{"formula": "Ba2PrV3O11", "sg": "P21/c, #14", "xc": "r²SCAN+U", "formation energy [eV per atom]": -3.0}
{"formula": "Ta2Se", "sg": "P4/nmm, #129", "xc": "optB86b-vdW", "formation energy [eV per atom]": -0.5}
{"formula": "PbZrO4", "sg": "P2/c", "xc": "r²SCAN+rVV10", "formation energy [eV per atom]": -2.4}
{"formula": "Mg6Cu16Si7-type Hf6Ni16Ge7", "xc": "r2SCAN", "formation energy [eV per atom]": -0.6}
{"formula": "DyPaO4", "sg": "P4/mmm, #123", "xc": "HSE06", "formation energy [eV per atom]": -3.9}
{"formula": "double perovskite Ca3WO6", "experiment": "formation enthalpy = -2930.5 kJ/mol (298 K)", "xc": "r²SCAN+rVV10", "formation energy [eV per atom]": -3.1}
{"formula": "PrTl3", "sg": "Pm-3m, #221", "experiment": "formation enthalpy = -43.77 kcal/mol, or -0.4745 eV/atom (AuCu3 type, 298 K, DTA)", "xc": "r2SCAN", "formation energy [eV per atom]": -0.4}
{"formula": "ZnInCl3", "sg": "P1, #1", "xc": "rev-vdW-DF2", "formation energy [eV per atom]": -1.2}
{"formula": "MgCdBr4", "sg": "R-3m", "xc": "r²SCAN+rVV10", "formation energy [eV per atom]": -1.4}
{"formula": "Zn3BeSe4", "sg": "P-43m, #215", "xc": "r2SCAN", "formation energy [eV per atom]": -0.9}
{"formula": "Sr(N3)2", "sg": "Fddd", "experiment": "formation enthalpy = 6.8 kJ/mol", "xc": "r²SCAN+rVV10", "formation energy [eV per atom]": -0.3}
{"formula": "AlF3", "sg": "Cmcm", "experiment": "AlF3 (R-3c): formation enthalpy = -1504 kJ/mol, or -3.897 eV/atom (298 K)", "xc": "r2SCAN", "formation energy [eV per atom]": -3.9}